Calculated properties

We ran ωB97X-D3(BJ) on gaseous PtCl2(PMe3)⁺ (doublet, cation of: dichloro(trimethylphosphine)platinum) and found that its highest Hirshfeld spin population on one Cl atom is 0.24 and its Hirshfeld spin population on the trimethylphosphine ligand is -0.02.